Calculated properties

Task: estimate the r2SCAN meta-GGA result for the (11-20) surface of AgCu4Al3 (P3m1) (5.5 Å film).
Answer: WF 4.22 eV